Simulation summary

Task: estimate the DFT (PBEsol) result for Mg4RhPd2Ag in R-3m.
Answer: density of states N(E) averaged over approximately EF ± 0.2 eV 0.420 states/eV per atom

Q: What does r2SCAN+SOC give for Hf2S in #194 (+0.75% shear, axes [0001] and [11-20])?
A: The density of states N(E) averaged over approximately EF ± 0.2 eV is 0.444 states/eV per atom.

Q: What does HSE06 hybrid DFT give for Fe3As in Pm-3n?
A: The density of states N(E) averaged over approximately EF ± 0.2 eV is 0.172 states/eV per atom, the spin polarization near the Fermi level is -71.74 %, the largest single-site spin moment (m_max) is 3.151 μ_B and the ΔE relative to Pm-3m is 36.21 meV atom⁻¹.

Task: estimate the DFT (PBEsol) result for Hf4Fe3Rh in #47.
Answer: density of states N(E) averaged over approximately EF ± 0.2 eV 0.653 states/eV per atom, spin polarization near the Fermi level 46.12 %, largest single-site spin moment (m_max) 0.481 μ_B, magnetocrystalline anisotropy K per atom (K > 0 for an easy axis) 0.006 meV atom⁻¹, magnetocrystalline anisotropy energy density (positive for an easy axis) 0.062 MJ/m³ and M_orb for the most magnetic atomic species 0.010 μ_B

Q: What does r2SCAN meta-GGA give for MnCo3Pt2Ni2 in #115 (at p = 16 GPa)?
A: The density of states N(E) averaged over approximately EF ± 0.2 eV is 0.541 states/eV per atom, the spin polarization near the Fermi level is -49.40 % and the largest single-site spin moment (m_max) is 3.631 μ_B.

Q: What does r2SCAN meta-GGA give for U2Ir2Ga in #127?
A: The density of states N(E) averaged over approximately EF ± 0.2 eV is 1.137 states/eV per atom, the spin polarization near the Fermi level is 42.47 % and the largest single-site spin moment (m_max) is 1.754 μ_B.

Q: What does DFT (PBEsol) give for BaLa2Hg4 in #71 (at the lattice parameters of BaSr2Hg4)?
A: The density of states N(E) averaged over approximately EF ± 0.2 eV is 1.139 states/eV per atom.

Q: What does WC give for MnGa2Al6 in #189 (ε_[0001] = +2%, uniaxial) (remark: doubtful)?
A: The density of states N(E) averaged over approximately EF ± 0.2 eV is 0.355 states/eV per atom.

Q: What does MS-B86bl give for Ga4AlN2As3 in #160 (at p = 15 GPa)?
A: The density of states N(E) averaged over approximately EF ± 0.2 eV is 0.082 states/eV per atom.

Q: What does HSE06 hybrid DFT give for Hf2ScN in #194?
A: The density of states N(E) averaged over approximately EF ± 0.2 eV is 0.489 states/eV per atom.

Q: What does BLYP give for BaRh2Sn in #194 (-3% biaxial strain parallel to (10-10))?
A: The density of states N(E) averaged over approximately EF ± 0.2 eV is 0.623 states/eV per atom.

Q: What does SCAN give for TaTi in #129 (+3% biaxial strain parallel to (100))?
A: The density of states N(E) averaged over approximately EF ± 0.2 eV is 1.745 states/eV per atom, the mean magnitude of the group velocity on the Fermi surface is 3.203 10⁵ m/s, the strain-induced change in total energy is 15.40 meV atom⁻¹ and the mean in-plane normal stress in the tension-positive convention is 4.753 GPa.